When the lithium indium silicide Li2InSi (space group F-43m) is calculated with r2SCAN, the density is 3.61 g/cm³, the energy above competing phases is 244 meV/atom, the cohesive energy is 2.60 eV/atom and the states at Fermi level is 0.63 per eV per atom.